DFT results

Crystal & Space group & System & Method & Remark & Result \\
\hline
PtPd$_3$Se$_8$ & C2/m, No. 12 & neutral selenium interstitial (Se$_{i}$), calculated in a cell of 36 atoms & DFT (LDA) & - & DOS near E$_F$ (about ±0.4 eV) 0.404 states/eV per atom \\
Co$_5$Pt$_3$Ni$_6$ & P3m1, No. 156 & zinc on the nickel site (Zn$_{Ni}$) (site 1 of 6), 16.7% Zn substitution & DFT (r2SCAN) & - & DOS near E$_F$ (about ±0.4 eV) 0.883 states/eV per atom; electron spin polarization in an energy window around E$_F$ -64.38 %; total magnetic moment per cell 13.5 μB; maximum site-projected spin moment 2.033 μB \\
Ta$_3$Nb$_5$P$_8$ & Cm, No. 8 & bismuth on the phosphorus site (Bi$_{P}$) (site 4 of 8), 1 out of 16 & r2SCAN+SOC & - & DOS near E$_F$ (about ±0.4 eV) 0.217 states/eV per atom \\
Ni6BSi2 & P31m & - & optB88-vdW & - & DOS near E$_F$ (about ±0.4 eV) 0.482 states/eV per atom \\
Pt$_2$CoPdNi$_4$Si$_4$ & I4mm, No. 107 & - & vdW-DF-C09 & - & DOS near E$_F$ (about ±0.4 eV) 0.390 states/eV per atom; mixing enthalpy with respect to P4mm PtPdNi$_2$Si$_2$ and P4mm PtCoNi$_2$Si$_2$ -1.615 meV atom⁻¹ \\
CoPdAu2In & P3m1 & neutral In-on-Au antisite (11-fold site), 30-atom cell & DFT (r2SCAN) & - & DOS near E$_F$ (about ±0.4 eV) 0.459 states/eV per atom; total magnetic moment per cell 0.095 μB; maximum site-projected spin moment 2.139 μB \\
BaLaTi2O6 & P4/mmm & neutral N interstitial, 30-atom cell & r2SCAN+D3(BJ) & - & DOS near E$_F$ (about ±0.4 eV) 0.237 states/eV per atom \\
Pt$_2$NiCu$_9$ & P$\bar{3}$m1, No. 164 & palladium on the platinum site (Pd$_{Pt}$), 1 out of 6 & DFT (r2SCAN) & - & DOS near E$_F$ (about ±0.4 eV) 0.534 states/eV per atom \\
1T-TiSe$_2$ & - & niobium on the titanium site (Nb$_{Ti}$), 1 out of 9 & r2SCAN+D3(BJ) & - & DOS near E$_F$ (about ±0.4 eV) 0.351 states/eV per atom \\
MnAu4Ag & P4/mmm & Ni substituting for Mn, 1 in 4 & AM05 & not the ground state & DOS near E$_F$ (about ±0.4 eV) 0.392 states/eV per atom; electron spin polarization in an energy window around E$_F$ -25.35 %; total magnetic moment per cell 13.03 μB; maximum site-projected spin moment 4.003 μB \\
IrAl$_5$ & I4/mcm, No. 140 & neutral hydrogen interstitial (H$_{i}$), calculated in a cell of 24 atoms & r2SCAN+SOC & - & DOS near E$_F$ (about ±0.4 eV) 0.238 states/eV per atom \\
BaIrGe3 & I4mm & Ga substituting for Ge (4-fold site), 1 in 15 & hybrid DFT (HSE06) & - & DOS near E$_F$ (about ±0.4 eV) 0.363 states/eV per atom \\
TaNi2Au & Fmmm & - & BEEF-vdW & - & DOS near E$_F$ (about ±0.4 eV) 0.815 states/eV per atom \\
RuNi & P3m1 & - & HSE12 & - & DOS near E$_F$ (about ±0.4 eV) 0.588 states/eV per atom \\
Au$_4$Al & I4/m, No. 87 & neutral vacancy on the aluminum sublattice (V$_{Al}$), calculated in a cell of 25 atoms & WC & - & DOS near E$_F$ (about ±0.4 eV) 0.284 states/eV per atom \\
Sr$_2$MgIn$_7$ & P$\bar{4}$m2, No. 115 & neutral strontium interstitial (Sr$_{i}$), calculated in a cell of 40 atoms & hybrid DFT (HSE06) & - & DOS near E$_F$ (about ±0.4 eV) 0.274 states/eV per atom \\
CaPb$_3$ & Pm$\bar{3}$m, No. 221 & neutral vacancy on the calcium sublattice (V$_{Ca}$), calculated in a cell of 32 atoms & DFT-PBEsol & doubtful & DOS near E$_F$ (about ±0.4 eV) 0.519 states/eV per atom \\
Ti3MoCo2Si3 & Amm2 & - & HSE12s & - & DOS near E$_F$ (about ±0.4 eV) 0.340 states/eV per atom \\
Ti$_{16}$Cu$_2$Ag$_9$ & Fmm2, No. 42 & middle pair & DFT (r2SCAN) & - & DOS near E$_F$ (about ±0.4 eV) 0.760 states/eV per atom; pair interaction energy (negative = attractive) -0.139 eV \\
Ca2PtGe2 & C2/m & Sn substituting for Ge (4-fold site), 1 in 12 & r2SCAN+SOC & - & DOS near E$_F$ (about ±0.4 eV) 0.393 states/eV per atom \\
CaPdNi3B & P6/mmm & - & DFT (r2SCAN) & - & DOS near E$_F$ (about ±0.4 eV) 0.549 states/eV per atom \\
CrPd$_{14}$Ag & P4/mmm, No. 123 & nickel on the palladium site (Ni$_{Pd}$) (site 1 of 5), 1 out of 28 & DFT (r2SCAN) & - & DOS near E$_F$ (about ±0.4 eV) 1.218 states/eV per atom; electron spin polarization in an energy window around E$_F$ 19.72 %; maximum site-projected spin moment 3.428 μB \\
ZrAu & P4/nmm & - & hybrid DFT (HSE06) & - & DOS near E$_F$ (about ±0.4 eV) 0.424 states/eV per atom \\
Pt$_6$Ni$_5$Al & C2/m, No. 12 & - & DFT-PBEsol & - & DOS near E$_F$ (about ±0.4 eV) 1.319 states/eV per atom; electron spin polarization in an energy window around E$_F$ -31.38 %; modulus of rigidity (Hill average) 97.07 GPa; polycrystalline Young's modulus (Hill) 257.0 GPa; maximum site-projected spin moment 0.623 μB; Poisson's ratio (Hill) 0.324 \\
TiIr$_2$In & P4/mmm, No. 123 & - & DFT (r2SCAN) & - & DOS near E$_F$ (about ±0.4 eV) 0.391 states/eV per atom \\
Pd$_3$NiSe$_6$ & R3, No. 146 & neutral vacancy on the palladium sublattice (V$_{Pd}$) (site 1 of 3), calculated in a cell of 30 atoms & DFT (r2SCAN) & - & DOS near E$_F$ (about ±0.4 eV) 0.535 states/eV per atom \\
Pd$_5$Au$_2$Cu & Pbam, No. 55 & neutral vacancy on the palladium sublattice (V$_{Pd}$) (site 1 of 3), calculated in a cell of 32 atoms & optPBE-vdW & - & DOS near E$_F$ (about ±0.4 eV) 1.107 states/eV per atom \\
Hf$_2$ZrAgN & P2/m, No. 10 & - & r2SCAN+SOC & - & DOS near E$_F$ (about ±0.4 eV) 0.495 states/eV per atom \\
ε-Fe$_5$Al$_8$ & - & silver on the iron site (Ag$_{Fe}$) (13-fold site), 1 out of 10 & DFT-PBEsol & - & DOS near E$_F$ (about ±0.4 eV) 0.559 states/eV per atom; electron spin polarization in an energy window around E$_F$ -43.14 %; total magnetic moment per cell 11.47 μB; maximum site-projected spin moment 1.824 μB \\
Mg$_2$MnNi$_3$ & P6$_3$/mmc, No. 194 & neutral vacancy on the manganese sublattice (V$_{Mn}$), calculated in a cell of 36 atoms & hybrid DFT (HSE06) & - & DOS near E$_F$ (about ±0.4 eV) 0.419 states/eV per atom; electron spin polarization in an energy window around E$_F$ -23.10 %; total magnetic moment per cell 24.2 μB; maximum site-projected spin moment 3.956 μB \\
YB & R$\bar{3}$m, No. 166 & chlorine on the boron site (Cl$_{B}$), 1 out of 14 & SCAN+rVV10 & - & DOS near E$_F$ (about ±0.4 eV) 0.597 states/eV per atom \\
infinite-layer CaCuO$_2$ & - & tungsten on the calcium site (W$_{Ca}$), 25% W substitution & BEEF-vdW & - & DOS near E$_F$ (about ±0.4 eV) 0.444 states/eV per atom \\